Calculated properties

Within r²SCAN, BaAg12 (I4/mmm, no. 139) is found to have a volume-normalized absorption cross section of a small nanosphere in water (400–700 nm) of 40 μm²/μm³ and a volume-normalized absorption cross section of a small nanosphere in water (700–1350 nm) of 2.4 μm²/μm³.
Within r²SCAN, Sc4InS2 (Cmcm, no. 63) is found to have a volume-normalized absorption cross section of a small nanosphere in water (400–700 nm) of 22 μm²/μm³ and a volume-normalized absorption cross section of a small nanosphere in water (700–1350 nm) of 7.5 μm²/μm³.